{"compound": "MnPt2Cu6", "space_group": "C2/m", "system": "(001) surface, 11.1 Å film", "method": "HSEsol", "remark": "not the ground state", "DOS within ~0.2 eV of E_F [states/eV per atom]": 0.220, "spin polarization around the Fermi energy [%]": -3.79, "maximum spin magnetic moment on a single atom [Bohr magnetons]": 4.247}
{"compound": "intermetallic RuPtNiAl3", "space_group": "P4mm", "method": "r²SCAN+rVV10", "DOS within ~0.2 eV of E_F [states/eV per atom]": 0.272}